First-principles data

Q: What does a calculation of effective masses (r2SCAN on HSE06's structure, without spin-orbit coupling) give for layered perovskite TiSr$_{2}$O$_{4}$ (remark: or more)?
A: The electron mass in the heaviest direction is 50 mₑ.

Task: estimate the r2SCAN+D4 result for rhombohedral TiHgO$_{3}$ (#161).
Answer: lowest optical vibration 67 cm⁻¹, highest vibration at Γ, with the longitudinal shift 774 cm⁻¹, total width of the hyperbolic ranges 143 cm⁻¹ and lowest polar vibration 88 cm⁻¹

Q: What does r2SCAN give for rhombohedral ZnRbH$_{3}$ (#160)?
A: The calculated least direct gap is 4.02 eV.

Q: What does r2SCAN give for Y4Se5 (I4/m)?
A: The volume is 26.1 Å³/atom.

Q: What does G0W0 from r2SCAN (with r2SCAN's spin-orbit coupling added) give for hexagonal YCO$_{3}$Cl (#187)?
A: The calculated least direct gap by G0W0 with spin-orbit coupling is 8.02 eV and the calculated excess of the least direct gap over the band gap by G0W0 with spin-orbit coupling is 0.00 eV.

Q: What does r2SCAN give for cubic RhMgCaH$_{6}$ (#216)?
A: The formation energy is -0.44 eV/atom.

Task: estimate the HSE06+D3 result for orthorhombic InNaS$_{2}$ (#26).
Answer: calculated band gap 2.85 eV
Measurements on InNaS2 (R-3m) find a band gap of 2.3 eV.

Q: What does PBEsol give for LiMgIn (Pmma)?
A: The magnetic moment is 0.00 μB/atom.

Task: estimate the r2SCAN result for Ba8CdGe3 (Pm).
Answer: density 4.87 g/cm³, energy above competing phases 32 meV/atom, cohesive energy 2.93 eV/atom and states at Fermi level 0.36 per eV per atom

Task: estimate the r2SCAN+D4 result for triclinic GaB$_{2}$F$_{7}$ (#1).
Answer: density 2.75 g/cm³

Q: What does r2SCAN+rVV10 give for NaTaSeF4 (Pm)?
A: The magnetic moment is 0.00 μB/atom.

Q: What does r2SCAN, of the electrons alone, at long wavelengths give for elpasolite GaNaRb$_{2}$F$_{6}$?
A: The refractive index is 1.450 and the birefringence is 0.000.

Q: What does G0W0 from r2SCAN give for orthorhombic C$_{3}$HSe (#63) (start: r²SCAN)?
A: The least direct gap by G0W0 from r2SCAN is 3.01 eV and the excess of the least direct gap over the band gap by G0W0 from r2SCAN is 0.14 eV.

Q: What does r2SCAN give for Mg2Rh3Al2 (R-3m)?
A: The formation energy is -0.71 eV/atom.

Q: What does HSE06 give for monoclinic Cs$_{6}$S$_{3}$Br$_{7}$ (#3)?
A: The calculated band gap is 3.17 eV.

Task: estimate the r2SCAN result for BaAgPb (P-6m2).
Answer: formation energy -0.50 eV/atom

Task: estimate the PBEsol result for Cu2ZnAl2 (P-3m1).
Answer: magnetic moment 0.00 μB/atom

Q: What does r2SCAN with the coupling to phonons give for orthorhombic AlZrSi (#63)?
A: The Sommerfeld coefficient γ in r2SCAN is 4.42 mJ/(mol K²).

Q: What does r2SCAN give for NiAs-type TiAs?
A: The density is 5.76 g/cm³, the energy above competing phases is 8 meV/atom and the states at Fermi level is 0.82 per eV per atom.

Task: estimate the time-dependent LDA result for Nb2RuB2 (P4/mbm).
Answer: main peak of electron energy loss by TDDFT 24.4 eV

Q: What does r2SCAN give for LiCrS2 (P-3m1)?
A: The electron effective mass is 1.38 m_e.

Q: What does HSE06 give for cubic SrGeO$_{3}$ (#221)?
A: The formation energy is -2.27 eV/atom.

Task: estimate the r2SCAN result for cubic BaRa (#221).
Answer: magnetic moment 0.00 μB/atom

Q: What does r2SCAN give for PtSbSe (P213)?
A: The formation energy is -0.47 eV/atom.

Q: What does r2SCAN+rVV10 give for LuIn7P8S32 (I-4, #82)?
A: The formation energy is -0.55 eV/atom.

Task: estimate the r2SCAN+rVV10 result for cubic GaNaCs$_{2}$I$_{6}$ (#225).
Answer: calculated band gap 0.58 eV

Q: What does a thermal average over PBEsol's bands (fitted to HSE06's) give for rhombohedral YCsO$_{2}$ (#166) (carriers: electrons)?
A: The electrons' conductivity mass on HSE06's bands is 0.500 mₑ.

Q: What does r2SCAN+rVV10 give for tetragonal CdRbCs$_{2}$I$_{4}$Cl (#140)?
A: The density is 4.36 g/cm³ and the cohesive energy is 2.72 eV/atom.

Q: What does r2SCAN give for rhombohedral Ba$_{6}$WO$_{12}$ (#148)?
A: The formation energy is -2.40 eV/atom.

Task: estimate the HSE06 result for tetragonal GaLiH$_{4}$ (#82).
Answer: calculated band gap 6.02 eV

Q: What does r2SCAN give for tetragonal Cu$_{2}$KAsS$_{4}$ (#121)?
A: The calculated band gap is 0.94 eV.

Q: What does r2SCAN give for orthorhombic LaNaSiO$_{4}$ (#62)?
A: The magnetic moment is 0.00 μB/atom.